First-principles data

## tetragonal Sc-Ti-Co compound ScTi2Co3(110) slab (space group P4/mmm), 8.4 Å film
PBEsol+DMFT results
largest lasting moment of a d shell in the paramagnet: 0.258 μB
largest instantaneous moment of a d shell: 1.645 μB
mass enhancement of the quasiparticles: 1.369

## monoclinic Sc-Ti-Co compound ScTi5Co6 (space group C2/m), Hf at the Ti position (Hf_Ti) (site 2 of 3), 1 in 10
PBEsol+DMFT results
largest lasting moment of a d shell in the paramagnet: 0.461 μB
largest instantaneous moment of a d shell: 1.622 μB

## Fe2Co3, (0001) film, about 8 Å thick ({111} on the underlying cubic axes), with Mn for the outermost Co
PBEsol+DMFT results
largest lasting moment of a d shell in the paramagnet: 3.878 μB
largest instantaneous moment of a d shell: 3.971 μB

## κ-Co3AlC
PBEsol+DMFT results
largest lasting moment of a d shell in the paramagnet: 0.227 μB
largest instantaneous moment of a d shell: 1.419 μB

## AlB2-type VB2 (space group P6/mmm)
PBEsol+DMFT results
largest lasting moment of a d shell in the paramagnet: 0.132 μB
largest instantaneous moment of a d shell: 1.763 μB

## tetragonal V-Pt-Pd compound VPt2Pd (space group P4/mmm)
PBEsol+DMFT results
largest lasting moment of a d shell in the paramagnet: 1.315 μB
largest instantaneous moment of a d shell: 2.204 μB

## orthorhombic Nb-Fe-Zn compound Nb2FeZn (space group Cmmm)
PBEsol+DMFT results
largest lasting moment of a d shell in the paramagnet: 0.601 μB
largest instantaneous moment of a d shell: 1.839 μB
mass enhancement of the quasiparticles: 1.516

## monoclinic Fe-Pd-Ni compound Fe2PdNi6(001) slab (space group C2/m), 14.3 Å film
PBEsol+DMFT results
largest lasting moment of a d shell in the paramagnet: 2.615 μB
largest instantaneous moment of a d shell: 2.798 μB

## monoclinic Nb-Ir compound NbIr5 (space group P2/m)
PBEsol+DMFT results
largest lasting moment of a d shell in the paramagnet: 0.000 μB
largest instantaneous moment of a d shell: 1.686 μB
mass enhancement of the quasiparticles: 1.005

## rhombohedral Ru-Co-Cu compound RuCo2Cu (space group R3m), Mn at the Co position (Mn_Co) (site 4 of 4), 25% Mn
PBEsol+DMFT results
largest lasting moment of a d shell in the paramagnet: 2.788 μB
largest instantaneous moment of a d shell: 3.197 μB

## rhombohedral Y8FeSb3Te4 (space group R-3m)
PBEsol+DMFT results
largest lasting moment of a d shell in the paramagnet: 0.263 μB
largest instantaneous moment of a d shell: 1.754 μB
mass enhancement of the quasiparticles: 1.055

## orthorhombic barium calcium palladium oxide Ba2CaPd3O6 (space group Fmmm), Sb at the Pd position (Sb_Pd) (site 2 of 2), 1 in 6
PBEsol+DMFT results
largest lasting moment of a d shell in the paramagnet: 0.795 μB
largest instantaneous moment of a d shell: 0.963 μB

## PdTaF6 (space group C2/m), sheet, 1 layer
PBEsol+DMFT results
largest lasting moment of a d shell in the paramagnet: 0.954 μB
largest instantaneous moment of a d shell: 0.997 μB

## tetragonal Mg-Ti-Ni-Bi compound MgTiNi2Bi2 (space group I-42d)
PBEsol+DMFT results
largest lasting moment of a d shell in the paramagnet: 0.064 μB
largest instantaneous moment of a d shell: 1.653 μB

## MnBSi (space group P21/m), (010) surface, 7.1 Å film
PBEsol+DMFT results
largest lasting moment of a d shell in the paramagnet: 1.084 μB
largest instantaneous moment of a d shell: 2.204 μB
mass enhancement of the quasiparticles: 1.827

## tetragonal titanium chromium nitride Ti4Cr3N7 (space group I4mm)
PBEsol+DMFT results
remark: not the ground state
largest lasting moment of a d shell in the paramagnet: 2.552 μB
largest instantaneous moment of a d shell: 2.867 μB

## trigonal manganese chromium oxide MnCr2O8 (space group P-3)
PBEsol+DMFT results
largest lasting moment of a d shell in the paramagnet: 2.825 μB
largest instantaneous moment of a d shell: 3.054 μB

## MnGaSi (space group I4/mmm), (110) surface, 8.3 Å film
PBEsol+DMFT results
largest lasting moment of a d shell in the paramagnet: 2.608 μB
largest instantaneous moment of a d shell: 2.979 μB

## monoclinic barium vanadium oxide Ba2V3O9 (space group P21)
PBEsol+DMFT results
largest lasting moment of a d shell in the paramagnet: 0.995 μB
largest instantaneous moment of a d shell: 1.579 μB

## trigonal Mo2V2S7Te (space group P3m1)
PBEsol+DMFT results
largest lasting moment of a d shell in the paramagnet: 0.510 μB
largest instantaneous moment of a d shell: 1.822 μB

## B2 NiMn (space group Pm-3m)
PBEsol+DMFT results
largest lasting moment of a d shell in the paramagnet: 3.639 μB
largest instantaneous moment of a d shell: 3.771 μB

## tetragonal magnesium manganese phosphide MgMnP(100) slab (space group P4/nmm), 7.4 Å film
PBEsol+DMFT results
largest lasting moment of a d shell in the paramagnet: 3.085 μB
largest instantaneous moment of a d shell: 3.312 μB

## cubic Ta-Co compound TaCo2 (space group Fd-3m)
PBEsol+DMFT results
largest lasting moment of a d shell in the paramagnet: 0.234 μB
largest instantaneous moment of a d shell: 1.477 μB

## Ba2LaRuO6 (space group R-3), Ti substituting for Ba, 1 in 8
PBEsol+DMFT results
remark: not the ground state
largest lasting moment of a d shell in the paramagnet: 2.477 μB
largest instantaneous moment of a d shell: 2.768 μB